Simulation summary

SevenNet-l3i5 (machine-learned potential) predicts that Ca$_{2}$ZrTiO$_{6}$ [No. 123] has an energy of formation of -3.05 eV/atom.
r2SCAN gives a 2D form of NbWS$_{4}$ (remark: doubtful: it includes the strain energy of another functional's geometry) an energy of formation of -1.06 eV/atom.
MACE-MPA-0 (machine-learned potential) gives Mg$_{3}$P$_{2}$ (magnesium phosphide) [No. 224] an energy of formation of -0.49 eV/atom. In experiments on Mg3P2 (cubic, Ia-3), the formation enthalpy is -466 kJ/mol.
PET-OMat-S (machine-learned potential) predicts that ScNbSi$_{2}$ [No. 38] has an energy of formation of -0.38 eV/atom.
PBE predicts that TiNb$_{4}$VN$_{6}$ [No. 25] (remark: doubtful: it includes the strain energy of another functional's geometry) has an energy of formation of -1.13 eV/atom.
rev-vdW-DF2 predicts that W$_{3}$ZrSe$_{8}$ [No. 25] has an energy of formation of -0.64 eV/atom.
optB88-vdW gives NaPb [No. 166] an energy of formation of -0.12 eV/atom. As measured, NaPb (I41/acd) has a formation enthalpy of -11 kcal/mol (298 K).
TPSS gives Ti$_{5}$NbN$_{6}$ [No. 164] (remark: doubtful: it includes the strain energy of another functional's geometry) an energy of formation of -1.70 eV/atom.
PBEsol predicts that ilmenite cadmium titanate [No. 148] has an energy of formation of -2.33 eV/atom. In experiments on it, the formation enthalpy is -1186.6 kJ/mol, or -2.4597 eV/atom (hexagonal, 298 K).
r2SCAN predicts that SnCdSeTe [No. 160] (remark: doubtful: it includes the strain energy of another functional's geometry) has an energy of formation of -0.41 eV/atom.
SevenNet-0 (machine-learned potential) gives LiAuS$_{2}$ [No. 15] an energy of formation of -0.43 eV/atom.
PBE+D3 predicts that Ag3SbO3 [R3c] has an energy of formation of -0.50 eV/atom.